4H-SiC, substitutional Ba impurity at the Si site, site 2a, first coordination shell 4 × C, average site–C distance 1.88 Å by DD-RSH-CAM => transition level above valence band (-1/-2) 2.08 eV, transition level below conduction band (-1/-2) 1.26 eV
α-Si3N4 [P31c], Cr on Si's site, on the 6c site with 4 N neighbours at a mean 1.74 Å by HSE06 hybrid DFT (remark: less sure for a partly filled d or f shell; the host's gap may be too narrow; this method missed its lab check) => transition level above valence band (+1/0) 0.36 eV, transition level below conduction band (+1/0) 5.77 eV, transition level above valence band (0/-1) 2.93 eV, transition level below conduction band (0/-1) 3.20 eV
GaN, substitutional As impurity at the N site, charge-state-specific ground-state geometry by HSE06 hybrid DFT (remark: not checked against measurements) => transition level above valence band (+1/0) 0.45 eV, pressure coefficient of the transition level's height above the valence band (+1/0) 0 meV/GPa, pressure coefficient of the transition level's depth below the conduction band (+1/0) 38 meV/GPa [experiment: GaN (P63mc): defect level above the valence band 0.6 eV (for As, donor-like state, approximate value)]
ferroelectric orthorhombic HfO₂, substitutional Ir impurity at the Hf site by r²SCAN with HSE06 band edges (remark: spin-orbit coupling matters here, and is left out; less sure for a partly filled d or f shell; the host's gap may be too narrow) => transition level above valence band (+2/+1) 1.16 eV, transition level below conduction band (+2/+1) 4.92 eV, transition level above valence band (+1/0) 1.78 eV, transition level below conduction band (+1/0) 4.30 eV, transition level above valence band (0/-1) 2.63 eV, transition level below conduction band (0/-1) 3.46 eV
GaAs, substitutional Ba impurity at the Ga site by HSE06 hybrid DFT (remark: not converged with the cell's size; spin-orbit coupling matters here, and is left out; not checked against measurements) => transition level above valence band (+1/0) 0.30 eV, transition level below conduction band (+1/0) 1.06 eV
Au on Mo's site in free-standing monolayer 2H-MoSe2 by r²SCAN+rVV10 (remark: such values missed their lab check) => transition level above valence band (0/-1) 1.15 eV, transition level below conduction band (0/-1) 0.42 eV, transition level relative to the vacuum level (0/-1) -4.43 eV, transition level above valence band (-1/-2) 1.94 eV, transition level below conduction band (-1/-2) -0.37 eV, transition level relative to the vacuum level (-1/-2) -3.64 eV
InGaZnO4 [P2/m], W on In's site, with its cations ordered, in its lowest form at each charge by DD-r²SCAN (remark: a doubtful state; its two charges lie on unlike sites or axes; not checked against measurements) => transition level above valence band (+3/+2) 2.37 eV, pressure coefficient of the transition level's height above the valence band (+3/+2) -43 meV/GPa, pressure coefficient of the transition level's depth below the conduction band (+3/+2) 66 meV/GPa
wurtzite AlN [P63mc], C on N's site by r²SCAN with HSE06 band edges (remark: the host's gap may be too narrow; this method missed its lab check) => transition level above valence band (+1/0) 0.86 eV, transition level below conduction band (+1/0) 4.73 eV, transition level above valence band (0/-1) 1.88 eV, transition level below conduction band (0/-1) 3.72 eV
Mo on Hf's site in free-standing monolayer 1T-HfS2 by r²SCAN+rVV10 (remark: such values missed their lab check) => transition level above valence band (0/-1) 0.73 eV, transition level below conduction band (0/-1) 0.90 eV, transition level relative to the vacuum level (0/-1) -5.98 eV
bixbyite In₂O₃ [Ia-3], substitutional F impurity at the O site complexed with a substitutional N impurity at the O site, charge-state-specific ground-state geometry by r2SCAN meta-GGA (remark: its two charges lie on unlike sites or axes; not checked against measurements) => transition level above valence band (+1/0) 0.71 eV, pressure coefficient of the transition level's height above the valence band (+1/0) -4 meV/GPa, pressure coefficient of the transition level's depth below the conduction band (+1/0) 37 meV/GPa
InP, substitutional Nb impurity at the In site by DD-RSH-CAM (remark: less sure for a partly filled d or f shell) => transition level above valence band (+1/0) 0.62 eV, transition level below conduction band (+1/0) 0.83 eV
h-BN, interstitial As by r²SCAN+rVV10 with HSE06 band edges (remark: a lower state may be missing; an unsure finite-size correction; the host's gap may be too narrow) => transition level above valence band (+2/+1) 0.64 eV, transition level below conduction band (+2/+1) 4.88 eV
Ti_i (intralayer) in free-standing monolayer 2H-WS₂ by dielectric-dependent range-separated hybrid r²SCAN (remark: the same atoms are lower as another defect; such values missed their lab check) => transition level above valence band (+1/0) 0.67 eV, transition level below conduction band (+1/0) 2.25 eV, transition level relative to the vacuum level (+1/0) -5.76 eV, transition level above valence band (0/-1) 2.03 eV, transition level below conduction band (0/-1) 0.90 eV, transition level relative to the vacuum level (0/-1) -4.40 eV
zinc-blende InAs [F-43m], Co on In's site by r²SCAN+rVV10 with HSE06 band edges (remark: spin-orbit coupling matters here, and is left out; less sure for a partly filled d or f shell; this method missed its lab check) => transition level above valence band (0/-1) 0.12 eV, transition level below conduction band (0/-1) 0.30 eV
O on S's site in free-standing monolayer SnS (puckered) by rev-vdW-DF2 (remark: the same atoms are lower as another defect; one charge is never the lowest in HSE06 (negative U); such values missed their lab check) => transition level above valence band (-1/-2) 1.85 eV, transition level below conduction band (-1/-2) -0.34 eV, transition level relative to the vacuum level (-1/-2) -2.95 eV
2H-MoS₂, substitutional La impurity at the Mo site by r²SCAN+rVV10 with HSE06 band edges (remark: not converged with the cell's size; less sure for a partly filled d or f shell; a charge may not be stable; this method missed its lab check) => transition level above valence band (-2/-3) 1.36 eV, transition level below conduction band (-2/-3) 0.11 eV
osmium ad-atom on a single freestanding sheet of 2H-phase MoTe₂ by rev-vdW-DF2 (remark: the same atoms are lower as another defect; such values missed their lab check) => transition level above valence band (+1/0) -0.11 eV, transition level below conduction band (+1/0) 1.22 eV, transition level relative to the vacuum level (+1/0) -5.19 eV, transition level above valence band (0/-1) 0.91 eV, transition level below conduction band (0/-1) 0.19 eV, transition level relative to the vacuum level (0/-1) -4.17 eV
O at an interstitial site in a-Ga₂O₃, site that at defect charge 0 hosts a peroxo group, with two O–Ga bonds of 1.95 and 2.01 Å from one O and two of 2.02 and 2.13 Å from the other by r2SCAN meta-GGA (remark: a learned potential made the glass; not checked against measurements, and a related check on crystals missed; one site in one model) => transition level above valence band (0/-2) 1.04 eV
galena (PbS) [Fm-3m], interstitial Ta by DD-RSH-CAM + a hydrogenic model with r²SCAN's band mass (remark: a lower state may be missing; spin-orbit coupling matters here, and is left out; less sure for a partly filled d or f shell; this method missed its lab check) => transition level above valence band (+1/0) 0.59 eV, transition level below conduction band (+1/0) 0.00 eV
Si, substitutional Zn atom complexed with interstitial Li, charge-state-specific ground-state geometry by r2SCAN meta-GGA => transition level above valence band (0/-1) 0.10 eV, pressure coefficient of the transition level's height above the valence band (0/-1) -4 meV/GPa, pressure coefficient of the transition level's depth below the conduction band (0/-1) -14 meV/GPa
wurtzite CdS [P63mc], Sb on Cd's site by G0W0@r²SCAN + r²SCAN+rVV10 relaxation energies (remark: not converged with the cell's size; not checked against measurements) => transition level above valence band (+2/+1) 0.54 eV
Ge, substitutional N atom complexed with a single vacancy, total magnetization (μB): 0 for q = -1, 1 for q = -2 by HISS (remark: the spin is unsure; this method missed its lab check) => transition level above valence band (-1/-2) 0.58 eV, transition level below conduction band (-1/-2) 0.48 eV
cubic BAs [F-43m], interstitial Al by HSE06 hybrid DFT (remark: a lower state may be missing; a less sure level; may be too deep; this method missed its lab check) => transition level above valence band (+1/0) 1.77 eV, transition level below conduction band (+1/0) 0.06 eV
ZrO2 [Pca21], interstitial Pd by r²SCAN with HSE06 band edges (remark: a lower state may be missing; less sure for a partly filled d or f shell; the host's gap may be too narrow) => transition level above valence band (+2/+1) 2.49 eV, transition level below conduction band (+2/+1) 3.01 eV, transition level above valence band (+1/0) 2.82 eV, transition level below conduction band (+1/0) 2.68 eV
interstitial Ir in amorphous SiO₂, ground-state site in each structural model, averaged over models by DD-PBE0 on r²SCAN geometries (remark: not checked against measurements; a learned potential made the glass) => transition level above valence band (+1/0) 5.31 eV, transition level above valence band (0/-1) 7.50 eV
alpha-quartz GeO₂ [P3₁21], interstitial Ta by r²SCAN with HSE06 band edges (remark: a lower state may be missing; spin-orbit coupling matters here, and is left out; less sure for a partly filled d or f shell; an unsure finite-size correction; a charge may not be stable; the host's gap may be too narrow; the guest may have taken a host atom's site) => transition level above valence band (+5/+4) 1.04 eV, transition level below conduction band (+5/+4) 4.44 eV, transition level above valence band (+4/+3) 1.09 eV, transition level below conduction band (+4/+3) 4.40 eV
cubic SrTiO₃, substitutional Cr impurity at the Sr site by r²SCAN with HSE06 band edges (remark: less sure for a partly filled d or f shell; the host's gap is unsure; this method missed its lab check) => transition level above valence band (+4/+3) 0.49 eV, transition level below conduction band (+4/+3) 2.84 eV, transition level above valence band (+3/+1) 1.26 eV, transition level below conduction band (+3/+1) 2.07 eV, transition level above valence band (+1/0) 3.12 eV, transition level below conduction band (+1/0) 0.21 eV
alpha-BeO, interstitial Co by G0W0@r²SCAN + r²SCAN relaxation energies (remark: a lower state may be missing; less sure for a partly filled d or f shell; an unsure finite-size correction; a charge may not be stable; the host's gap may be too narrow; not converged with the cell's size; not checked against measurements) => transition level above valence band (-2/-3) 9.91 eV
Se vacancy in freestanding monolayer 2H-WSe₂ by rev-vdW-DF2 (remark: such values missed their lab check) => transition level above valence band (0/-1) 1.50 eV, transition level below conduction band (0/-1) 0.10 eV, transition level relative to the vacuum level (0/-1) -3.82 eV
MgO, substitutional Se impurity at the O site by DD-RSH-CAM (remark: the host's gap may be too wide) => transition level above valence band (+1/0) 2.15 eV, transition level below conduction band (+1/0) 6.37 eV
cubic Y₂O₃, substitutional Ta impurity at the Y site, Wyckoff position 24d, coordinated by 6 O at an average distance of 2.28 Å by r²SCAN with HSE06 band edges (remark: spin-orbit coupling matters here, and is left out; less sure for a partly filled d or f shell; the host's gap may be too narrow) => transition level above valence band (+2/0) 4.62 eV, transition level below conduction band (+2/0) 1.03 eV
rutile SnO₂ [P4₂/mnm], interstitial Ti by r²SCAN with HSE06 band edges (remark: a lower state may be missing; less sure for a partly filled d or f shell; an unsure finite-size correction; the host's gap may be too narrow) => transition level above valence band (+4/+3) 2.11 eV, transition level below conduction band (+4/+3) 0.74 eV